When the (11-20) surface of Co17 Zr2 (space group R-3m) is calculated with DFT-r2SCAN, the surface energy γ is 2.35 J m⁻².
We ran DFT-r2SCAN on Cu3 Pb1 (space group P6_3/mmc) and found that its shear modulus of elasticity is 25 GPa and its tensile modulus is 68 GPa.
We ran HSE06, as a correction to r²SCAN+rVV10 on the (111) surface of PbCu2O2 (space group C2/c) (remark: about 0.4 eV less on a face of like energy) and found that its ionization energy of the lowest-energy surface (HSE06) is 5.16 eV and its EA (HSE06) is 3.67 eV.
We ran r²SCAN+D4 on BSe (space group R-3m) and found that its bulk elastic modulus is 49 GPa.
When the (1 1 0) surface of C1 Nb4 Zn2 (space group Fd-3m) is calculated with DFT-r2SCAN, the surface energy γ is 2.35 J m⁻².
We ran DFT-r2SCAN on Cs2 S1 Se1 (space group P31m) and found that its calculated bandgap energy is 1.60 eV.
We ran RPBE on Nd1 Rh3 Sb2 (space group C2/m) (remark: −0.03 eV on another face) and found that its E_ad of O using RPBE is -0.60 eV.
When La1 O4 Y1 (space group P2_1/m) is calculated with DFT-HSE06, the calculated smallest valence-to-conduction band separation at the same k-point is 4.70 eV.